First-principles data

Task: estimate the r2SCAN+rVV10 result for C<sub>8</sub>H<sub>10</sub>N<sub>4</sub>NiO<sub>6</sub>S<sub>2</sub> (P-1, #2).
Answer: r.m.s. amplitude of vibration of nickel parallel to the a axis at 298 K 0.121 Å, √⟨u_b²⟩ of Ni at 298 K 0.117 Å, rms vibrational amplitude of nickel in the c direction at 298 K 0.092 Å, r.m.s. amplitude of vibration of carbon parallel to the a axis at 298 K 0.116 Å, √⟨u_b²⟩ of C at 298 K 0.113 Å and rms vibrational amplitude of carbon in the c direction at 298 K 0.093 Å

Q: What does r²SCAN give for Zn<sub>2</sub>SnSiN<sub>4</sub> (I-4, #82)?
A: The rms vibrational amplitude of zinc in the c direction at 298 K is 0.073 Å, the u<sub>rms</sub>,⊥c(Zn, 298 K) is 0.070 Å, the rms vibrational amplitude of tin in the c direction at 298 K is 0.057 Å, the u<sub>rms</sub>,⊥c(Sn, 298 K) is 0.059 Å, the rms vibrational amplitude of silicon in the c direction at 298 K is 0.054 Å and the u<sub>rms</sub>,⊥c(Si, 298 K) is 0.056 Å.

Q: What does r²SCAN give for CuIn<sub>2</sub>PS<sub>2</sub> (I-4m2, #119)?
A: The rms vibrational amplitude of copper in the c direction at 298 K is 0.143 Å, the u<sub>rms</sub>,⊥c(Cu, 298 K) is 0.132 Å, the rms vibrational amplitude of indium in the c direction at 298 K is 0.105 Å, the u<sub>rms</sub>,⊥c(In, 298 K) is 0.101 Å, the rms vibrational amplitude of phosphorus in the c direction at 298 K is 0.098 Å and the u<sub>rms</sub>,⊥c(P, 298 K) is 0.097 Å.

Task: estimate the r2SCAN+U result for bismuth nickel indium oxide (BiNi<sub>2</sub>InO<sub>6</sub>) (R3, #146).
Answer: rms vibrational amplitude of oxygen in the c direction at 298 K 0.078 Å and u<sub>rms</sub>,⊥c(O, 298 K) 0.072 Å

Task: estimate the r2SCAN+rVV10 result for Ba2MnHfSe5 (Cmc21).
Answer: r.m.s. amplitude of vibration of barium parallel to the a axis at 298 K 0.094 Å, √⟨u_b²⟩ of Ba at 298 K 0.117 Å, rms vibrational amplitude of barium in the c direction at 298 K 0.124 Å, r.m.s. amplitude of vibration of manganese parallel to the a axis at 298 K 0.116 Å, √⟨u_b²⟩ of Mn at 298 K 0.130 Å and rms vibrational amplitude of manganese in the c direction at 298 K 0.122 Å

Task: estimate the r²SCAN result for beryllium phosphide (Be<sub>3</sub>P<sub>2</sub>) (P4<sub>2</sub>/nmc, #137).
Answer: rms vibrational amplitude of beryllium in the c direction at 298 K 0.094 Å, u<sub>rms</sub>,⊥c(Be, 298 K) 0.095 Å, rms vibrational amplitude of phosphorus in the c direction at 298 K 0.076 Å and u<sub>rms</sub>,⊥c(P, 298 K) 0.077 Å

Task: estimate the r2SCAN+U result for MnAl2TeO8 (Cmmm).
Answer: r.m.s. amplitude of vibration of tellurium parallel to the a axis at 298 K 0.042 Å, √⟨u_b²⟩ of Te at 298 K 0.050 Å, rms vibrational amplitude of tellurium in the c direction at 298 K 0.041 Å, r.m.s. amplitude of vibration of oxygen parallel to the a axis at 298 K 0.066 Å, √⟨u_b²⟩ of O at 298 K 0.067 Å and rms vibrational amplitude of oxygen in the c direction at 298 K 0.057 Å

Q: What does r²SCAN give for Be<sub>2</sub>Si<sub>2</sub>AsP<sub>3</sub> (C2, #5)?
A: The r.m.s. amplitude of vibration of arsenic parallel to the a axis at 298 K is 0.072 Å, the √⟨u_b²⟩ of As at 298 K is 0.070 Å, the rms vibrational amplitude of arsenic in the c direction at 298 K is 0.071 Å, the r.m.s. amplitude of vibration of phosphorus parallel to the a axis at 298 K is 0.072 Å, the √⟨u_b²⟩ of P at 298 K is 0.072 Å and the rms vibrational amplitude of phosphorus in the c direction at 298 K is 0.071 Å.

Q: What does r2SCAN+rVV10 give for ytterbium indium selenide (YbIn<sub>2</sub>Se<sub>4</sub>) (Cccm, #66)?
A: The r.m.s. amplitude of vibration of selenium parallel to the a axis at 298 K is 0.114 Å, the √⟨u_b²⟩ of Se at 298 K is 0.121 Å and the rms vibrational amplitude of selenium in the c direction at 298 K is 0.107 Å.

Task: estimate the r2SCAN+rVV10 result for magnesium mercury cadmium telluride (MgHg<sub>2</sub>CdTe<sub>4</sub>) (I-42m, #121).
Answer: rms vibrational amplitude of magnesium in the c direction at 298 K 0.150 Å, u<sub>rms</sub>,⊥c(Mg, 298 K) 0.154 Å, rms vibrational amplitude of mercury in the c direction at 298 K 0.209 Å, u<sub>rms</sub>,⊥c(Hg, 298 K) 0.189 Å, rms vibrational amplitude of cadmium in the c direction at 298 K 0.159 Å and u<sub>rms</sub>,⊥c(Cd, 298 K) 0.168 Å

Task: estimate the r²SCAN result for silver ruthenium oxide (AgRuO<sub>4</sub>) (I4<sub>1</sub>/a, #88).
Answer: rms vibrational amplitude of silver in the c direction at 298 K 0.139 Å, u<sub>rms</sub>,⊥c(Ag, 298 K) 0.119 Å, rms vibrational amplitude of ruthenium in the c direction at 298 K 0.120 Å, u<sub>rms</sub>,⊥c(Ru, 298 K) 0.095 Å, rms vibrational amplitude of oxygen in the c direction at 298 K 0.134 Å and u<sub>rms</sub>,⊥c(O, 298 K) 0.122 Å

Q: What does r²SCAN give for Si<sub>2</sub>BAs (I-42d, #122)?
A: The rms vibrational amplitude of silicon in the c direction at 298 K is 0.067 Å, the u<sub>rms</sub>,⊥c(Si, 298 K) is 0.067 Å, the rms vibrational amplitude of boron in the c direction at 298 K is 0.068 Å, the u<sub>rms</sub>,⊥c(B, 298 K) is 0.071 Å, the rms vibrational amplitude of arsenic in the c direction at 298 K is 0.066 Å and the u<sub>rms</sub>,⊥c(As, 298 K) is 0.064 Å.